DFT results

crystal & symmetry & case & theory & bulk modulus B$_{0}$ [GPa] & observed \\
\hline
CaLaPbSn5 & Pmmm & 2 + 2 superlattice & PET-OMat-S (machine-learned potential) & 46 & - \\
triclinic Pd$_{2}$SnPtTe$_{4}$ & P$\bar{1}$ & superlattice with a 2 + 2 repeat & PET-OMAD-S (machine-learned potential) & 58 & - \\
monoclinic GeZrO$_{4}$ & Pc & - & SevenNet-l3i5 (machine-learned potential) & 186 & GeZrO4 (I41/a): bulk modulus 238 GPa \\
orthorhombic Ta$_{2}$Nb$_{2}$CN$_{2}$ & Pmm2 & superlattice with a 2 + 2 repeat & PET-OMat-S (machine-learned potential) & 277 & - \\
monoclinic ScGaInN$_{3}$ & Pc & superlattice with a 2 + 2 repeat & SevenNet-l3i5+D3(BJ) (machine-learned potential) & 149 & - \\
tetragonal CoPt & P4/nmm & superlattice with a 2 + 2 repeat & EAM (force field) & 218 & - \\
trigonal Li$_{2}$CuHgSb$_{2}$ & P3m1 & superlattice with a 1 + 1 repeat & PBE+D3(BJ) & 55 & - \\
tetragonal HfZrSnSiO$_{8}$ & I$\bar{4}$m2 & superlattice with a 1 + 1 repeat & MACE-MPA-0 (machine-learned potential) & 195 & - \\